DFT results

MnFeCo₂Si₂ (Pmc2₁), superlattice with 1/1 periodicity by PBEsol → mean separation ⟨d⟩ between iron and its 15 closest neighbors 2.680 Å